Computed values

Compound & Space group & System & Functional & Remark & Result \\
\hline
Al2Ga3BAs6 & #156 & neutral F_{i}, 48 atoms/cell & DFT (r2SCAN) & doubtful & net spin moment of the cell 0.334 μB; largest spin moment on one atom 0.144 μB \\
Zn2PtZr & #216 & (110) facet, 8.9 Å slab & DFT (PBEsol) & - & density of states within about 0.2 eV of the Fermi level 0.752 states/eV per atom \\
MoW2ZrSe5S3 & #6 & - & GFN1-xTB (tight binding) & doubtful: it relaxed to a cell whose proportions differ from the given one's by over 8% & volume 19.5 Å³ per atom \\
HfTi3O8 & Cm & neutral O vacancy (site 5 of 8), 36-atom cell & hybrid DFT (HSE06) & - & theoretical widest gap near the Fermi level 2.822 eV; theoretical gap between filled and empty levels 0.900 eV \\
In4PAs2Sb & #121 & - & hybrid DFT (HSE06) & - & theoretical band gap 0.47 eV \\
strontium dioxide & #63 & (100) facet, 5.2 Å slab & DFT (r2SCAN) & - & ionization potential 4.18 eV \\
InCo3Sc2 & #194 & - & DFT (r2SCAN) & - & density of states within about 0.4 eV of the Fermi level 0.629 states/eV per atom; spin polarisation near the Fermi level -21.48 %; largest spin moment on one atom 1.776 μB \\
Mo13Ta3 & #221 & - & DFT (PBEsol) & doubtful & density of states within about 0.4 eV of the Fermi level 0.469 states/eV per atom; shear modulus (Hill average) 124.9 GPa; Young's modulus (Hill average) 324.5 GPa; elastic constant C11 485.1 GPa; Poisson's ratio (Hill average) 0.299; longitudinal speed of sound in a polycrystal 6.061 km/s \\
YRu4P12 & Im-3 & Cl substituting for P, 1 in 24 & MACE-MPA-0 (machine-learned potential) & - & substitution energy 1.04 eV \\
KGeCl3 & P-1 & neutral Cl vacancy (2-fold site), 30-atom cell & DD-RSH-CAM & doubtful & theoretical widest gap near the Fermi level 3.566 eV \\
ScAlN2 & C2/m & C substituting for N (site 1 of 4), 1 in 16 & TPSS & doubtful: it includes the strain energy of another functional's geometry & substitution energy 3.83 eV \\
IrCrTi2 & #225 & (110) facet, 4.3 Å slab & DFT (PBEsol) & - & density of states within about 0.2 eV of the Fermi level 1.372 states/eV per atom; spin polarisation near the Fermi level -29.14 %; largest spin moment on one atom 2.445 μB \\
MgZrSi2O7 & C2 & neutral Cu interstitial, 33-atom cell & DFT (r2SCAN) & - & net spin moment of the cell 1 μB; largest spin moment on one atom 0.633 μB \\
ZnCsI3 & #12 & (110) facet, 8.2 Å slab & WC & - & ionization potential 5.98 eV \\
La2Pd2SiAs & P-6m2 & (11-20) surface, 6.4 Å film & optPBE-vdW & doubtful: it includes the strain energy of another functional's geometry & surface energy 1.30 J/m² \\
potassium tetrachloridoferrate(III) & #14 & - & hybrid DFT (HSE06) & - & largest spin moment on one atom 4.039 μB \\